DFT results

We ran r2SCAN on YbSbO3 (No. 148) and found that its mean electron mass is 49.00 electron masses.